First-principles data

Task: estimate the r²SCAN+rVV10 result for the reaction Ru(tmm)(CO)3 → Ru(tmm)(CO)2* + CO* (Ru(tmm)(CO)3 = tricarbonyl(trimethylenemethane)ruthenium) at a full inhibitor layer of methanethiol (bound by MeSH → CH3S* + ½ H2; 6.3 per nm²) on clean Ru(0001) surface (1.57 nm² cell) (remark: not checked against measurements; a spectator ligand has slipped on or left its metal; the inhibitors move aside, over an unknown barrier).
Answer: reaction energy (from the separated reactants to the adsorbed products) -0.13 eV

Task: estimate the r²SCAN + transition-state theory with r²SCAN vibrations result for Ir1 Si1 (Pnma, #62) (stoichiometric crystal) (remark: this method missed its lab check on diffusion in compounds; the perfect crystal would probably distort at 0 K; a lower path may exist; the crystal distorts easily, so it may depend on the cell; may not be converged with the cell's size).
Answer: Arrhenius activation energy at 300 °C of the net-transport (not tracer) diffusivity of Ir (along a) 4.14 eV, log10 of the net-transport (not tracer) diffusivity of Ir in cm²/s at 100 °C (along a) -58.6, log10 of the net-transport (not tracer) diffusivity of Ir in cm²/s at 300 °C (along a) -39.1, log10 of the net-transport (not tracer) diffusivity of Ir in cm²/s at 400 °C (along a) -33.7, prefactor of the net-transport (not tracer) diffusivity of Ir (along a) 0.002 cm²/s and activation volume of the net-transport (not tracer) diffusivity of Ir (along a) 0.63 atomic volumes

Q: What does r²SCAN+rVV10 with PBEsol's Born charges and ε∞ give for TiO<sub>2</sub> in the anatase structure with Ti-site substitution of 1 Zr per 8 f.u. ((001) film at +2% biaxial strain, space group P2, the ideal anatase cell's axes a ≤ b, single domain at 0 K and fixed strain) (remark: this method missed its lab check; the cell is polar, so this may be a frozen ferroelectric's response)?
A: The permittivity between fields of ±1 MV/cm (normal to the film) is 32.5, the polarization induced by 1 MV/cm (normal to the film) is 2.79 μC/cm² and the energy density stored at 1 MV/cm (normal to the film) is 1.39 J/cm³.

Task: estimate the HSE06 + Boltzmann transport with a constant mean free path result for Y5Si3 (P63/mcm) (r2SCAN structure) (remark: not checked against measurements).
Answer: transverse orbital magnetoresistance Δρ/ρ (averaged over three axes, with field times mean free path at 100 T nm) 2.1 %, transverse orbital magnetoresistance Δρ/ρ (averaged over three axes, with field times mean free path at 1000 T nm) 37 %, longitudinal orbital magnetoresistance Δρ/ρ (averaged over three axes, with field times mean free path at 100 T nm) 0.87 % and longitudinal orbital magnetoresistance Δρ/ρ (averaged over three axes, with field times mean free path at 1000 T nm) 11 %

Task: estimate the DFT (r2SCAN) result for a Mn<sub>Ga</sub>-V<sub>Ga</sub> pair in Ga1 N1 (net spin 3 μB at charge -2 and 4 μB at charge -3).
Answer: mass-weighted displacement ΔQ between the charge states (-2/-3) 1.57 amu^½ Å and largest displacement of an atom between the charge states (-2/-3) 0.16 Å

Q: What does rev-vdW-DF2//r²SCAN+rVV10 give for MoF6 adsorbed on a full inhibitor layer of acetylacetone (enol) (bound by Hacac → C5H7O2* + H*; 0.7 per nm²) on amorphous SiO2 with 4.1 OH per nm² (1.45 nm² cell) (remark: not checked against measurements; one patch of a glass that a learned potential made; the slab has a lower form)?
A: The molecular adsorption energy (negative if bound) is -0.59 eV.

Q: What does r²SCAN+rVV10//rev-vdW-DF2 give for W(OH)F<sub>4</sub>* → WF<sub>4</sub>* + OH* on Si-terminated tetragonal WSi<sub>2</sub>(112) (remark: the same calculation in rev-vdW-DF2 missed its lab check)?
A: The activation barrier from the adsorbed reactant is 0.29 eV.

Task: estimate the LAK on r²SCAN geometries result for an O atom (bonded to 3 In and 1 Ga; 3.07 Å from the defect) at interstitial H (charge -1; as a hydroxyl; nearest metals In at 2.6 Å, In at 2.6 Å, In at 2.7 Å, Ga at 2.8 Å and Ga at 2.9 Å) in amorphous indium-gallium oxide (3:1 In:Ga) (remark: such values missed their lab check; a learned potential made the glass; it may ionize in a larger cell; metals trap two of the electrons, and in HSE06 such forms are almost never as stable as charge +1).
Answer: quadrupole coupling C_Q of ¹⁷O -2.43 MHz

Task: estimate the HSE06 ΔSCF on r²SCAN geometries result for a Ga atom (neighbours O at 1.80, 1.84 and 1.87 Å; H at 1.72 Å; nearest metal In at 3.15 Å; 1.72 Å from the defect) at an O vacancy holding one H (charge -1; as H on metal; the missing O was bonded to 2 In, 1 Ga and 1 Zn; nearest metals Zn at 1.9 Å, Ga at 2.0 Å, In at 2.6 Å, In at 2.8 Å and Ga at 3.2 Å) in InGaZnO<sub>4</sub> in a low-density amorphous state at 5.53 g/cm³ (remark: not checked against measurements; a learned potential made the glass; metals trap two of the electrons, and in HSE06 such forms are almost never as stable as charge +1; without the cell's charged background, about 0.2 eV higher per unit of positive charge).
Answer: core-level Ga 2p binding-energy shift (relative to its element's mean in the defect-free film) 0.28 eV

Q: What does LAK on r²SCAN geometries give for an O atom (neighbours Ga at 1.85 Å (which has 4 O), Ga at 1.90 Å (3 O), Zn at 1.94 Å (5 O); 3.06 Å from the defect) at an O vacancy (charge +1; the missing O was bonded to 1 Ga and 3 Zn; nearest metals Ga at 2.0 Å, Zn at 2.2 Å, Zn at 2.3 Å, Zn at 2.7 Å and Zn at 3.3 Å) in amorphous gallium-zinc oxide (1:2 Ga:Zn) (remark: not checked against measurements; a learned potential made the glass; this form is never the stable one in HSE06)?
A: The isotropic ¹⁷O hyperfine coupling is -63.8 MHz, the principal ¹⁷O hyperfine value (smallest in size) is -54.5 MHz, the principal ¹⁷O hyperfine value (middle in size) is -54.6 MHz and the principal ¹⁷O hyperfine value (largest in size) is -82.4 MHz.

Q: What does ωB97M-V/SMD//B3LYP-D4 give for the aqueous oxidation of the Si-Ge bond of SiH2(GeH3)-GeH3 (a cluster model of SiGe) by ClO⁻ (3 further explicit waters, etchant at 1 mol/L, multistep oxidation) (remark: this method missed its lab check; ωB97M-V's barriers for Ge and SiGe are far above those from measured etch rates)?
A: The gas-phase electronic part of the Gibbs energy barrier at 25 °C is -64.5 kJ/mol, the continuum solvation part of the Gibbs energy barrier at 25 °C is 62.7 kJ/mol, the zero-point part of the Gibbs energy barrier at 25 °C is 7.3 kJ/mol, the thermal enthalpy part of the Gibbs energy barrier at 25 °C is -0.4 kJ/mol and the entropic (-TΔS) part of the Gibbs energy barrier at 25 °C is 55.3 kJ/mol.

Task: estimate the PBE0-D3(BJ)//ωB97X-D3(BJ) result for gaseous Mo(allyl)(CO)2 (name: (allyl)dicarbonylmolybdenum) (remark: not checked against measurements; a ground state's spin is unsure).
Answer: vertical ionization energy 7.27 eV, adiabatic ionization energy 6.71 eV, vertical electron affinity 1.45 eV and adiabatic electron affinity 1.79 eV